First-principles data

When a Fe-for-Si substitution (Fe_Si) in beta-silicon nitride in P6_3/m, no. 176 (charge 0, spin 2, about Cs symmetry, nucleus: N with 2 Si at 1.73 Å and 1 Fe at 1.83 Å, 1.83 Å from the atom with the most spin) is calculated with DD-PBE0 on HSE06 geometries (remark: the ground state is unsure), the ¹⁴N isotropic hyperfine coupling constant is 3.76 MHz, the axial part b of the ¹⁴N hyperfine interaction (A∥ = a_iso + 2b) is 1.94 MHz, the ¹⁴N quadrupole coupling constant e²qQ/h is -1.70 MHz and the spin-up minus spin-down electron count in the atom's Voronoi cell is 0.108 electrons.